ZrVSe4(1 0 0) (space group P2_1, no. 4) (11.1 Å slab) was studied in HSEsol, where its theoretical Eg equals 0.00 eV. Within PBEsol+DMFT, the (110) surface of CrRh (space group P4/mmm) (11.1 Å film) is found to have a theoretical Eg of 0.00 eV.